When a C atom (bonded to 3 H and Al; C-Al 1.99 Å; one of 2 alike) of intact adsorbed AlMe3 on α-cristobalite SiO2(101) with 4.9 single silanols per nm² (coverage 0.61 per nm²) is calculated with r2SCAN+rVV10, the bond length d(C-H) is 1.10 angstrom and the vertical distance above the highest heavy atom of the adsorbate-free surface is 1.4 angstrom.
We ran PBE0-D3(BJ)//ωB97X-D3(BJ) on the gas-phase dissociative ionization e⁻ + ZnEt(OSiMe3) → Zn(OSiMe3)⁺ (rearranged) + C2H5 + 2 e⁻ (remark: not checked against measurements) and found that its 0 K thermochemical threshold energy is 8.98 eV.
We ran r2SCAN+rVV10//rev-vdW-DF2 on the reaction Ru(chd)(CO)3* → Ru(cyclo[CH2CHCHCHCHCH])(CO)3* + H* on Ru(10-11) (chd: 1,3-cyclohexadiene) (remark: this method puts whole depositions too far uphill) and found that its energy of reaction with all species adsorbed separately is -0.56 eV.
We ran ωB97M-V//ωB97X-D3(BJ) on the gas-phase dissociative electron attachment e⁻ + Al(CF3) → Al + CF3⁻ (remark: not checked against measurements) and found that its 0 K thermochemical threshold energy is 1.37 eV.
When vacancy-compensated Mg-doped HfO2 (monoclinic, P21/c) with 3.12% Mg on cation sites and 1.56% vacancies on O sites (clamped to the polar phase's (001) plane at -2% biaxial strain, in its own lowest orientation, one quasi-random Hf31MgO63 cell) is calculated with r2SCAN (remark: not checked against measurements), the relative energy (polar Pca2_1 film = 0) is -49.5 meV per formula unit.
When migration of the O atom deeper into Al3Ti at its Al-terminated (110) surface (1.4 O atoms/nm², from its most stable site on the surface to that up to 2.15 Å deep) is calculated with r2SCAN+rVV10 + harmonic transition-state theory on rescaled rev-vdW-DF2 geometries and vibrations (remark: not checked against measurements), the log₁₀[k(200 °C)/s⁻¹] is -7.3, the log₁₀[k(300 °C)/s⁻¹] is -3.7 and the log₁₀[k(400 °C)/s⁻¹] is -1.3.
We ran HSE06 on a Fe substitutional on Hf (FeHf) in monoclinic HfO2 (P2_1/c) (charge 0, spin 2, about C1 symmetry, nucleus: O with 1 Fe at 2.02 Å and 2 Hf at 2.06 to 2.12 Å, 2.02 Å from the atom with the most spin) (remark: the ground state is unsure) and found that its ¹⁷O A-tensor eigenvalue of smallest magnitude is -14.1 MHz, its ¹⁷O principal hyperfine coupling constant (middle by magnitude) is -16.9 MHz, its oxygen-17 hyperfine interaction tensor eigenvalue farthest from zero is -27.6 MHz and its core spin-polarisation contribution to A_iso(¹⁷O) is 5.29 MHz.
We ran scalar-relativistic CCSD(T) on the Si–Ta pair (neutral atoms, isolated) (lowest electronic state found, relative to the separate atoms) (remark: not checked against measurements; lacks spin-orbit coupling, which matters here) and found that its interaction potential at an internuclear distance of 1.6 Å is 6.655 eV, its interaction potential at an internuclear distance of 2 Å is -2.172 eV and its interaction potential at an internuclear distance of 2.2 Å is -2.854 eV.
When a Zn atom (bonded to 4 O; 3.99 Å from the defect) at interstitial H (charge +1; as a hydroxyl; nearest metals Ga at 2.3 Å, Zn at 2.5 Å, In at 2.5 Å, Ga at 2.6 Å and Zn at 2.9 Å) in amorphous indium gallium zinc oxide with an atomic ratio of In:Ga:Zn = 2:1:2 is calculated with r2SCAN (remark: not checked against measurements; a learned potential made the glass; without the cell's charged background, about 0.2 eV higher per unit of positive charge; with the core hole its sign may differ), the initial-state ΔBE(Zn 1s) vs. the Zn mean in the defect-free film is 0.10 eV and the defect-induced initial-state shift in the Zn 1s binding energy of the same atom is -0.04 eV.
When the gas-phase electron–CFBr2I collision process yielding the CFBr2⁺ fragment ion, a neutral I atom and 2 free electrons is calculated with ωB97M-V//ωB97X-D3(BJ), the 0 K thermochemical threshold energy is 9.75 eV.
We ran r2SCAN + transition-state theory with r2SCAN vibrations on Zr on Si's site paired with one Si vacancy in ZrSi2 (Cmcm) (remark: this method missed its lab check on diffusion in compounds; a lower path may exist) and found that its log10(D_defect,a / cm² s⁻¹) at 300 °C is -21.2.
We ran DD-RSH-CAM on interstitial Ar in MgO (Fm-3m) (remark: the carriers may be the host's own; a lower state may be missing; a charge may not be stable; the guest may have taken a host atom's site; this method missed its lab check on levels) and found that its FWHM at room temperature of the luminescence from electron capture by a centre of charge +3 is 1.04 eV.
We ran r2SCAN on LuNi2Al3 (P6/mmm) (r2SCAN structure) and found that its ⟨vF⟩ is 5.89 ×10⁵ m/s.
We ran ωB97X-D3(BJ) on the gas-phase reaction Ni(allyl)Cp + AlH(CH3)2 → NiHCp + Al(CH2CHCH2)(CH3)2 and found that its ΔrS(298 K, 1 bar) is 34.1 J/(mol K) and its vibrational zero-point term in ΔrH is -3.5 kJ/mol.
We ran transition-state theory on r2SCAN+rVV10 on the reaction Mo(CO)6 → Mo(CO)5* + CO at a full inhibitor layer of hexanethiol (bound by HexSH + OH* → C6H13S* + H2O; 4.5 per nm²) on a-Al2O3 (7.2 OH/nm²) (1.11 nm² cell, gas at 10 Pa) (remark: not checked against measurements; from a constrained structure, not a true saddle; one patch of a glass that a learned potential made; the slab has a lower form; with estimated vibrations) and found that its log10 of the prefactor of the reaction from the adsorbed state in s⁻¹ at 250 °C is 12.3 and its base-10 logarithm of the unimolecular rate constant from the adsorbed state in s⁻¹ at 250 °C is -36.4.
We ran r2SCAN on the La self-interstitial (La_i) in LaSi2 (I4_1/amd) (remark: not checked against measurements; its lowest form is La on Si's site plus Si interstitial) and found that its effective formation energy at 300 °C and exact stoichiometry is 7.15 eV and its association energy (> 0 is attractive) for La on Si's site and Si interstitial is 1.27 eV.
When the dissociation of SnO(OH) into Sn(OH) and O in the gas phase is calculated with r2SCAN-D4//ωB97X-D3(BJ) (remark: not checked against measurements), the BDE(0 K) is 3.72 eV.
When the reaction C2H5* → C2H4* + H* on Al/Ni-terminated NiAl(110) is calculated with r2SCAN+rVV10//rev-vdW-DF2 (remark: the same calculation in rev-vdW-DF2 missed its lab check), the energy barrier for the surface reaction from the adsorbed initial state is 0.64 eV.
When H_i in a-In-Ga-Zn-O (In:Ga:Zn = 4:2:3) (charge +1, as a hydroxyl whose O is bonded to Zn at 1.97 Å, In at 2.11 Å, with the next O 2.31 Å from H) is calculated with r2SCAN (remark: a learned potential made the glass; this method's wavenumbers just missed their lab check), the O-H stretching vibration wavenumber without anharmonic correction is 3732 cm⁻¹, the oxygen–hydrogen bond length is 0.967 angstrom and the net Bader charge of H is 0.59 e.
When Ni on Ga's site in β-Ga2O3 (C2/m) (charge 0, spin 1/2, on the Ga site with 6 O at a mean 2.00 Å, about C1 symmetry, nucleus: O with 2 Ga at 1.81 to 1.90 Å and 1 Ni at 2.03 Å, 2.03 Å from the atom with the most spin) is calculated with DD-PBE0 on HSE06 geometries, the a_iso(¹⁷O) is -65.2 MHz, the ¹⁷O anisotropic HFCC A_aniso (A∥ = A_iso + 2A_aniso) is -15.8 MHz, the ¹⁷O CQ is 5.13 MHz and the net unpaired spin inside the atomic Voronoi polyhedron is 0.090 electrons.
When Pd on Si's site next to interstitial H in diamond cubic Si (Fd-3m) (net spin 0 μB at charge +1 and 1 μB at charge 0) is calculated with r2SCAN (remark: the carrier changes its orbital on the way; from an extrapolated curve; such barriers missed their lab check, and real ones can be far lower), the classical electron-capture energy barrier from the crossing of the configuration-coordinate curves, initial charge +1 is 0.94 eV.
When Mo((CH3)3CN)2(N(CH3)2)2 adsorbed on Mo(110) precovered with 3.4 C2H5 per nm² (1.75 nm² cell) is calculated with optB88-vdW//rev-vdW-DF2 (remark: the same calculation in rev-vdW-DF2 missed its lab check on clean surfaces; the layer rearranges into a higher form than its reference, and a lower one may exist), the E_ads (negative if bound) is -2.59 eV and the weakening of adsorption relative to the clean surface (positive if weaker) is 2.10 eV.
We ran HSE06 on r2SCAN geometries on an O atom (bonded to 2 Ga and 1 Zn; to 1 Ga and 3 Zn without the defect; 2.73 Å from the defect) at interstitial H (charge -1; as H on metal; nearest metals Ga at 1.5 Å, Ga at 2.5 Å, Ga at 2.6 Å, Zn at 3.2 Å and Ga at 3.4 Å) in low-density amorphous InGaZnO4 (5.53 g/cm³) (remark: such values missed their lab check; a learned potential made the glass; usually not the lowest form at this charge; includes a lasting rearrangement of the glass) and found that its C_Q(¹⁷O) is 2.81 MHz.
We ran r2SCAN+rVV10 on charge-compensated Gd/Si co-doped polar orthorhombic HfO2 (Pca2_1) with Gd on 12.5% and Si on 6.25% of cation sites and vacancies on 3.12% of O sites (stress-free, one quasi-random Hf26Gd4Si2O62 cell) (remark: not checked against measurements; the polar phase is strongly distorted) and found that its polycrystalline bulk modulus in the Hill approximation is 95 GPa and its modulus of rigidity (Hill average) is 78 GPa.